DFT results

According to DFT (r2SCAN), ErPS4 (I41/acd) (remark: 4f levels left out) has a convex hull distance ΔE_hull of 11 meV/atom and a mass density of 4.02 g/cc.
At the DFT (r2SCAN) level, Ca8P2N3 (#12) shows an average QTAIM charge of Ca of 1.37 e, an average QTAIM charge of P of -2.20 e and an average QTAIM charge of N of -2.07 e.